DFT results

## La4GeBi2Se (P2/m)
r²SCAN+rVV10 results
states at the Fermi level per eV per atom of its element (La 5d): 0.12
states at the Fermi level per eV per atom of its element (La 4f): 0.027
states at the Fermi level per eV per atom of its element (Ge 4s): 0.001
states at the Fermi level per eV per atom of its element (Ge 4p): 0.20
states at the Fermi level per eV per atom of its element (Bi 6s): 0.00
states at the Fermi level per eV per atom of its element (Bi 6p): 0.098

## hexagonal CrCaGe3 (P63/mmc, #194)
DFT (r2SCAN) results
states at the Fermi level per eV per atom of its element (Ca 3d): 0.023
states at the Fermi level per eV per atom of its element (Cr 3d): 0.16
states at the Fermi level per eV per atom of its element (Ge 4s): 0.001
states at the Fermi level per eV per atom of its element (Ge 4p): 0.051